Computed values

gas-phase dissociation SiF2(SMe)⁻ → SiF2 + SMe⁻ by ωB97M-V//ωB97X-D3(BJ) (remark: not checked against measurements) => dissociation energy at 0 K 2.00 eV
isolated Co adatom at the A-type step (square microfacet) of Ni(111) by r²SCAN+rVV10 (remark: this method missed its lab check on metal adatoms) => E_ad at the lower side of the step edge (isolated-atom reference, negative = stable) -4.550 eV
oxidation of the Si–Si bond in the silicon cluster model SiH2(OH)–SiH(SiH3)2 by aqueous peracetic acid, 3 further explicit waters, etchant at 1 mol/L, multistep oxidation by r²SCAN-D4/SMD//B3LYP-D4 (remark: this method missed its lab check) => activation free energy at 25 °C (largest rise from the reactants or any earlier minimum) 57.0 kJ/mol, log10(k_Eyring/s⁻¹) per bond at 25 °C with 1 mol/L etchant 2.8
gaseous GaEt3(AsH3) by PBE0-D3(BJ) => r(Ga-C) between the central atom and the ligand 1.986 Å, r(Ga-As) between the central atom and the ligand 2.793 Å, intrinsic atomic orbital partial charge on the central gallium 0.70 e, q(Ga) of the central atom from Bader analysis 1.25 e
N in place of one Ta atom 0.6 Å below the N-terminated ε-TaN(10-11) surface, N relaxes off the site by RPBE on rescaled rev-vdW-DF2 geometries (remark: the same calculation in rev-vdW-DF2 missed its lab check on pure metals; metastable, as the impurity lies over 1 eV lower away from the site) => ΔE for host + NH3(g) → host with N in place of one Ta + 3/2 H2(g) + Ta(s) 2.80 eV
amorphous SiO2 with 4.1 OH per nm², reaction Ru(chd)(CO)3 → Ru(chd)(CO)2* + CO (Ru(chd)(CO)3 = tricarbonyl(1,3-cyclohexadiene)ruthenium) at a full inhibitor layer of trimethoxy(propyl)silane (bound by Si(nPr)(OMe)3 + H* → SiC5H13O2* + CH4O; 2.8 per nm²), 1.45 nm² cell, gas at 10 Pa by transition-state theory on ωB97M-V//r²SCAN+rVV10 (remark: not checked against measurements; from a constrained structure, not a true saddle; one patch of a glass that a learned potential made; the final products' energy is unknown; the slab has a lower form; with estimated vibrations) => log10 of the net turnover frequency in s⁻¹ at 150 °C, neglecting competing reactions -38.2, log10 of the net turnover frequency in s⁻¹ at 250 °C, neglecting competing reactions -30.9, log10 of the net turnover frequency in s⁻¹ at 350 °C, neglecting competing reactions -26.0
unsupported 5-cation-layer ZrO2 (211) slab cleaved from the antipolar Pbca phase, indexed on a 10.1 × 5.3 × 5.1 Å cell, with 4 H2O taken up on each face per 91 Å² cell by one-shot HSE06 on r²SCAN+rVV10 orbitals and geometries (remark: not checked against measurements; sensitive to the arrangement of H; the k-mesh can miss a band edge) => VBM depth below the mean vacuum level of the two faces 7.17 eV, electron affinity referenced to the mean vacuum level of the two surfaces 1.54 eV, calculated band gap E_g (counting any surface states) 5.64 eV
single Mn atom on freestanding 1H-WSe2 monolayer with one Se vacancy in the top Se layer, at the transition state for passing through by r²SCAN+rVV10 => sheet deformation energy 3.66 eV
hydroxylated m-HfO2(-111) with terminal and bridging OH coverages of 2.3 and 2.3 nm⁻², O atom (in C3H9HfO3; bonded to C and Hf) of the adsorbed product of the step O-H* + Hf(OMe)4 → O-Hf(OMe)3* + MeOH, coverage 0.76 per nm² by r²SCAN+rVV10 (remark: the product may have lower forms) => oxygen–carbon bond length 1.39 Å, oxygen–hafnium bond length 1.93 Å, Δz above the uppermost heavy atom of the adsorbate-free surface 2.7 Å
clean Si(111)-2×2 with adatoms, band of the rock of BH3 bonded to Si (2 modes per cell) at the reacting site after the step B2H6(g) → BH3* + BH3(g) (at an adatom and the nearest rest atom (bare Si and bare Si)), 1.5 nm² cell by rev-vdW-DF2 (remark: not checked against measurements; the product may have lower forms) => infrared intensity I_⊥ (per cell, field perpendicular to the surface plane) 0.0 km/mol
cleavage by aqueous OH⁻ of the Si–N bond in the hydrogen-rich nitride or polysilazane cluster model SiH3-NHSiH3, 3 further explicit waters, etchant at 1 mol/L, associative path by ωB97M-V/SMD//B3LYP-D4 (remark: this method missed its lab check) => relative Gibbs energy of the pre-reactive complex (25 °C, separated reactants as zero) 32.7 kJ/mol, G(TS1) − G(separated reactants) for Si–O formation at 25 °C 42.8 kJ/mol, relative Gibbs energy of the intermediate adduct (25 °C, separated reactants taken as zero) 18.4 kJ/mol, G(TS2) − G(separated reactants) for Si–N bond breaking with H transfer at 25 °C 40.9 kJ/mol, ΔG of the product complex vs. separated reactants (25 °C) -30.2 kJ/mol
a free-standing (11-20) film of 10 cation layers cut from wurtzite (P63mc) AlN, at -2% biaxial strain, bare by r²SCAN+rVV10 (remark: not checked against measurements) => mean bond length of surface nitrogen with 3 cation neighbours 1.81 Å, mean net Bader charge of surface N coordinated to 3 metal atoms -2.35 e